Simulation summary

CdGaOs2Zn4 (R-3m, rhombohedral)
functional: RPBE
volume: 15.4 Å³ per atom